Calculated properties

| formula | case | theory | remark | lowest eigenvalue of the saddle-point elastic dipole tensor relative to the orientation-averaged ground state (positive for lattice expansion) [eV] | intermediate principal value of the saddle-point elastic dipole tensor relative to the orientation-averaged ground state (positive = expansive) [eV] | largest eigenvalue of ΔPij = Pij(saddle) − ⟨Pij(ground state)⟩ averaged over orientations (positive for lattice expansion) [eV] |
|---|---|---|---|---|---|---|
| ferroelectric orthorhombic HfO2 | K hopping between interstitial positions, path: the lowest for long-range travel along one line, charge +1 | DFT-PBEsol | a rival form or path lies close; not checked against measurements | -13.3 | 4.5 | 18.8 |